| Crystal | Space group | Theory | Remark | Result |
|---|---|---|---|---|
| (01-18) Hf3TiC4 surface | R-3m | DFT (r2SCAN) | on (01−18), C next to Hf, H to C | r2SCAN dissociative adsorption energy of CH4 (adjacent fragments) 0.62 eV |
| Zr7O8N4 | P1 | DFT (r2SCAN) | - | magnetization M 0.00 Bohr magnetons per atom |